First-principles data

With CCSD(T)//PBE0-D3(BJ), we obtain for the gas-phase reaction AlCl2(NHEt) → AlHCl2 + HN=CHMe (remark: not checked against measurements) a reaction enthalpy at 298 K of 179.1 kJ/mol.

With PBE0-D3(BJ)/SMD//B3LYP-D4, we obtain for the H3PO4-assisted Si(OH)3-NHSi(OH)3 + H2O reaction (aqueous Si–N cleavage, silicon nitride cluster model) (3 additional explicit water molecules, 1 M etchant, associative mechanism) (remark: this method missed its lab check; the change with temperature is unreliable; ωB97M-V's Si-N barriers are far below those from measured etch rates) a log10 of the Eyring rate per bond in s⁻¹ (80 °C, 1 mol/L of etchant) of 4.5 and a log10 of the Eyring rate per bond in s⁻¹ (160 °C, 1 mol/L of etchant) of 3.8.

Calculations on the reaction O-H* + HfCp(NMe2)3 → O-Hf(C5H5)(NMe2)2* + HNMe2 (HfCp(NMe2)3 = (cyclopentadienyl)tris(dimethylamido)hafnium) at a full inhibitor layer of pyrrole (bound by pyrrole + OH* → C4H4N* + H2O; 3.3 per nm²) on amorphous HfO2 with 6.7 OH per nm² (1.19 nm² cell) with HSE06-D3(BJ)//r2SCAN+rVV10 (remark: not checked against measurements; one patch of a glass that a learned potential made) yield a transition-state energy (relative to the separated reactants) of 0.57 eV, an activation barrier (from the adsorbed state) of 1.69 eV and a shift of the transition-state energy by the inhibitor (inhibited less uninhibited surface, each at its best site) of 2.32 eV.

Calculations on CH⁺ formation from gas-phase HCS (e⁻ + HCS → CH⁺ + S + 2e⁻) with ωB97M-V//ωB97X-D3(BJ) (remark: not checked against measurements) yield a thermochemical threshold energy at 0 K of 16.70 eV.

Calculations on the transition state of the gas-phase ligand exchange TiF4 + Al(CH3)3 → Ti(CH3)F3 + Al(CH3)2F (singlet path, step 2 of 2) with ωB97X-D3(BJ) yield a magnitude of the imaginary frequency of 61 cm-1 and a total Hirshfeld charge on the first reactant's atoms of -0.27 e.

Calculations on the reaction O-SiH2(NEt2)* + N2O → O-SiH(NEt2)(OH)* + N2 (oxidant's insertion; following O-H* + SiH2(NEt2)2 → O-SiH2(NEt2)* + HNEt2; the grafted Si is bonded to one O of the surface) on α-cristobalite SiO2(101) with 4.9 single silanols per nm² (1.63 nm² cell) with r2SCAN+rVV10 (remark: not checked against measurements) yield an adsorption energy before reaction (negative if bound) of -0.26 eV, a reaction energy (from the separated reactants to the separated products) of -4.01 eV, a reaction energy (from the separated reactants to the separated products, at the best site found) of -4.25 eV, a reaction energy (from the separated reactants to the adsorbed products, before desorption) of -4.20 eV and a desorption energy of the gaseous product of 0.19 eV.

Calculations on the electron-induced loss of a singly charged iodine cation from gas-phase CFI2 leaving neutral CFI and 2 free electrons with ωB97M-V//ωB97X-D3(BJ) (remark: not checked against measurements) yield a thermochemical threshold energy at 0 K of 11.66 eV.

With HSE06, we obtain for La on Zr's site in monoclinic ZrO2 in P21/c (charge 0, spin 1/2, about C1 symmetry, nucleus: Zr with 7 O at 2.01 to 2.34 Å, 2.12 Å from the atom with the most spin) (remark: a lower, rearranged state exists; the isotropic part is numerically unsure by about 3 MHz; the isotropic part lacks core polarization) an isotropic ⁹¹Zr hyperfine coupling a of 15.7 MHz.